1. tetragonal Ni₈Sb [I4/mmm, tetragonal]: r2SCAN+rVV10 density of states N(E) averaged over approximately E_F ± 0.2 eV 1.054 states/eV per atom, electron spin polarization in an energy window around E_F -62.89 %, largest local magnetic moment (spin contribution) 0.625 μB
2. hexagonal La₃Ni₂RhSn₃ [P6̄2m, hexagonal], (101̄0) slab, 6.4 Å slab: HISS density of states N(E) averaged over approximately E_F ± 0.2 eV 0.412 states/eV per atom
3. Ru2PtCuAl2 [Cmmm], (100) surface, 8.3 Å film: DFT-r2SCAN density of states N(E) averaged over approximately E_F ± 0.2 eV 0.906 states/eV per atom
4. rhombohedral AgAuLaPd [R3m, rhombohedral], (112̄0) slab, 6.9 Å slab: r2SCAN+SOC density of states N(E) averaged over approximately E_F ± 0.2 eV 0.464 states/eV per atom
5. cubic NiY₂Zn [Fm3̄m, cubic]: DFT-PBEsol density of states N(E) averaged over approximately E_F ± 0.2 eV 0.574 states/eV per atom, ⟨v_F⟩ 4.119 10⁵ m/s
6. rhombohedral AlSr [R3̄m, rhombohedral], (112̄0) slab, 8.9 Å slab: HSE03 density of states N(E) averaged over approximately E_F ± 0.2 eV 0.872 states/eV per atom
7. orthorhombic CoNb₅ [Cmmm, orthorhombic], (010) slab, 13.3 Å slab: MGGAC density of states N(E) averaged over approximately E_F ± 0.2 eV 1.030 states/eV per atom
8. CrPt₅, thin film exposing the (010) face, ~12 Å thick, outermost Pt replaced by Au: mBEEF density of states N(E) averaged over approximately E_F ± 0.2 eV 0.790 states/eV per atom, electron spin polarization in an energy window around E_F 52.69 %, largest local magnetic moment (spin contribution) 3.447 μB
9. ZrMoN2 [Pnma], (010) surface, 4.5 Å film: r2SCAN+SOC density of states N(E) averaged over approximately E_F ± 0.2 eV 0.572 states/eV per atom
10. δ-Al₃Pd₂, (101̄0) slab, 14.6 Å slab: r2SCAN+rVV10 density of states N(E) averaged over approximately E_F ± 0.2 eV 0.276 states/eV per atom
11. tetragonal CaGaInPd₂ [P4/nmm, tetragonal]: WC density of states N(E) averaged over approximately E_F ± 0.2 eV 0.493 states/eV per atom
12. orthorhombic Ca₂Pd₃ [Cmce, orthorhombic], (110) slab, 9.4 Å slab: DFT-r2SCAN density of states N(E) averaged over approximately E_F ± 0.2 eV 0.395 states/eV per atom
13. hexagonal LaMgZn [P6̄2m, hexagonal], (101̄0) slab, 12.7 Å slab: DFT-r2SCAN (remark: doubtful) density of states N(E) averaged over approximately E_F ± 0.2 eV 0.971 states/eV per atom
14. rhombohedral Ir₄Rh [R3̄m, rhombohedral], (101̄1) slab, 4.7 Å slab: vdW-DF-C09 density of states N(E) averaged over approximately E_F ± 0.2 eV 1.517 states/eV per atom
15. rhombohedral CoFe₂Ni₂ [R3̄m, rhombohedral], (101̄1) slab, 4.3 Å slab: r2SCAN+rVV10 density of states N(E) averaged over approximately E_F ± 0.2 eV 0.625 states/eV per atom, electron spin polarization in an energy window around E_F -53.35 %, largest local magnetic moment (spin contribution) 3.132 μB
16. rhombohedral BaCu₂Ni [R3̄m, rhombohedral], (112̄0) slab, 8.3 Å slab: DFT-HSE06 density of states N(E) averaged over approximately E_F ± 0.2 eV 0.399 states/eV per atom
17. trigonal Co₅FePd₂ [P3m1, trigonal], (112̄0) slab, 6.4 Å slab: DFT-HSE06 (remark: doubtful: the cells may be in different spin or electronic states, so their differences needn't come from the stated change) density of states N(E) averaged over approximately E_F ± 0.2 eV 0.178 states/eV per atom, electron spin polarization in an energy window around E_F 10.24 %, largest local magnetic moment (spin contribution) 3.359 μB
18. tetragonal BrCl₅Rb₂Ru [I4mm, tetragonal], (100) slab, 3.5 Å slab: WC density of states N(E) averaged over approximately E_F ± 0.2 eV 0.825 states/eV per atom, electron spin polarization in an energy window around E_F -100 %, largest local magnetic moment (spin contribution) 1.424 μB
19. tetragonal Ag₃Zr₄ [I4/mmm, tetragonal], (100) slab, 8.4 Å slab: v2-sregTM density of states N(E) averaged over approximately E_F ± 0.2 eV 1.093 states/eV per atom
20. monoclinic C₅Ti₃V₂ [C2/m, monoclinic]: DFT-r2SCAN density of states N(E) averaged over approximately E_F ± 0.2 eV 0.326 states/eV per atom
21. tetragonal Ir₂V [I4₁/amd, tetragonal], (001) slab, 17.3 Å slab: r2SCAN+D3(BJ)-ATM density of states N(E) averaged over approximately E_F ± 0.2 eV 0.762 states/eV per atom, electron spin polarization in an energy window around E_F 34.50 %, largest local magnetic moment (spin contribution) 1.135 μB
22. SnGeTe3 [P-31m]: DFT (LDA) density of states N(E) averaged over approximately E_F ± 0.2 eV 0.400 states/eV per atom
23. monoclinic Al₂Sc₃Zn₄ [C2/m, monoclinic]: DFT-r2SCAN density of states N(E) averaged over approximately E_F ± 0.2 eV 0.618 states/eV per atom
24. monoclinic CN₂Sc₆ [C2/m, monoclinic], (100) slab, 13.7 Å slab: DFT-PBEsol density of states N(E) averaged over approximately E_F ± 0.2 eV 0.717 states/eV per atom
25. tetragonal AgPd₂Ti₂ [P4/mbm, tetragonal], (100) slab, 14.8 Å slab: DFT-r2SCAN density of states N(E) averaged over approximately E_F ± 0.2 eV 1.035 states/eV per atom
26. monoclinic Au₃Bi₂In₂ [C2/m, monoclinic], (110) slab, 4.1 Å slab: DFT-PBEsol density of states N(E) averaged over approximately E_F ± 0.2 eV 0.545 states/eV per atom
27. orthorhombic AgMg₄Y [Pmma, orthorhombic], (001) slab, 22.9 Å slab: DFT (LDA) density of states N(E) averaged over approximately E_F ± 0.2 eV 0.603 states/eV per atom
28. V8Al [I4/mmm]: DFT-r2SCAN density of states N(E) averaged over approximately E_F ± 0.2 eV 1.285 states/eV per atom
29. YPd2Sn [Fm-3m], (110) surface, 7.1 Å film: r2SCAN+SOC density of states N(E) averaged over approximately E_F ± 0.2 eV 0.384 states/eV per atom
30. hexagonal AuBiSr [P6̄m2, hexagonal], (112̄0) slab, 9.5 Å slab: r2SCAN+D3(BJ)-ATM density of states N(E) averaged over approximately E_F ± 0.2 eV 0.292 states/eV per atom
31. orthorhombic LaSTe₂ [Cmcm, orthorhombic], freestanding sheet, 1-layer slab: r2SCAN+D4 density of states N(E) averaged over approximately E_F ± 0.2 eV 0.157 states/eV per atom
32. Nb2BAs [P63/mmc], (11-20) surface, 6.7 Å film: DFT-r2SCAN density of states N(E) averaged over approximately E_F ± 0.2 eV 0.541 states/eV per atom